First-principles data

amorphous In-Ga-Zn-O (In:Ga:Zn = 1:3:6), O atom (neighbours Ga at 1.84 Å (which has 4 O), Ga at 1.87 Å (5 O), Zn at 1.92 Å (4 O)), defect-free, quenched sample 4 by LAK ΔSCF on r2SCAN geometries (remark: not checked against measurements; a learned potential made the glass) => XPS chemical shift ΔE_b of the O 1s level relative to its mean in the defect-free film 0.33 eV
pristine TiN(100), O atom (bonded to H and O, and to Ti of the surface) of intact adsorbed H2O2, coverage 0.86 per nm² by PBEsol ΔSCF on r2SCAN+rVV10 geometries (remark: not checked against measurements; at best metastable, as a reacted form is lower) => ΔE_B(O 1s) relative to H2O2(g) (O bound to H and O) after adding Φ of the adsorbate-free surface -4.58 eV
Si0.5Ge0.5(100)-(2×1), with one H on each dimer atom, O atom (in OH; bonded to H, and to Si of the surface; one of 2 alike) of reacted H2O2 (split into 2 × OH (on Si)), coverage 0.82 per nm² by r2SCAN ΔSCF on r2SCAN+rVV10 geometries (remark: not checked against measurements; one random arrangement of the alloy; other products may be lower) => O 1s XPS chemical shift vs. O bonded to both H and O in the free H2O2 molecule -4.20 eV, initial-state part of the O 1s shift (relative to O bonded to H and O in gaseous H2O2) -1.30 eV, final-state (screening) part of the O 1s shift (relative to O bonded to H and O in gaseous H2O2) -2.90 eV
zinc(II) oxide, (Cu_Zn–In_Zn) defect complex, charge 0, atom: O with 2 Zn at 1.96 Å, 1 In at 2.03 Å and 1 Cu at 2.24 Å, 2.0 Å from the defect by PBEsol ΔSCF on r2SCAN geometries (remark: such values missed their lab check) => O 1s XPS chemical shift relative to the defect-free host -0.16 eV